DFT results

1. TiMo2Cu [F-43m, #216]: r2SCAN (remark: doubtful) intrinsic resistivity at 300 K 57.7 μΩ cm